Calculated properties

Task: estimate the HSE06 ΔSCF on r²SCAN+rVV10 geometries result for a surface Y atom (bonded to 5 O, and to O of the adsorbate; 1.5 Å below the adsorbate-free surface's top heavy atom) beside reacted acetylacetone (enol) (split into C5H7O2 (on Y) and H (on O)) on hydroxylated bixbyite Y2O3(111), with 3.1 bridging OH per nm² (coverage 0.52 per nm²) (remark: its lab check passed, but had no case like this; its calibration, in a metal, may not carry over; other products may be lower; less sure for a transition metal in a compound).
Answer: Y 3d5/2 binding energy (referenced to the vacuum level of the adsorbate-free surface, calibrated to one measured line) 160.44 eV